First-principles data

When Bi3Se4Br [C2/m] is calculated with r²SCAN+rVV10 with the gap of HSE06, with independent particles, the Im(ñ) of the film at 193 nm is 2.00 and the refractive index n of the film at 193 nm is 0.88. We ran r²SCAN on Cr2SiB2 [Cmmm] and found that its current spin polarization (I_maj − I_min)/(I_maj + I_min) is 0.00 %, its smallest unscreened plasma frequency for any polarisation direction is 2.35 eV, its plasma frequency maximized over polarization directions is 3.95 eV, its ρλ is 18.8 10⁻¹⁶ Ω m², its ρλ along the best axis is 11.9 10⁻¹⁶ Ω m² and its ρλ along the worst axis is 32.3 10⁻¹⁶ Ω m². We ran r²SCAN+rVV10 on BiNiSe [P213] and found that its shear modulus is 48 GPa and its tensile modulus is 124 GPa. We ran r²SCAN+rVV10 on Ba3Al3P5 [R-3c] and found that its shear modulus is 24 GPa and its tensile modulus is 60 GPa. When a (112) slab of MgBeSn2As4 [I-4] is calculated with r²SCAN+rVV10 (remark: may be polar), the surface energy is 0.96 J m⁻². We ran r²SCAN on a (110) slab of Fe3Ag [Pm-3m] and found that its surface energy is 1.83 J m⁻². We ran r²SCAN on Fe5Co4 [I4/mmm] and found that its calculated density is 8.29 g/cm^3, its decomposition energy ΔEd (compound minus competing phases) is 6 meV per atom, its E_coh is 4.89 eV atom⁻¹ and its DOS at EF is 0.33 per eV per atom. When Li2S2 [P42/mnm] is calculated with r²SCAN, the net magnetic moment μ is 0.00 μB per atom.